triclinic C16H21AlClN (P-1, No. 2) | r2SCAN+rVV10 | calculated band gap: 4.30 eV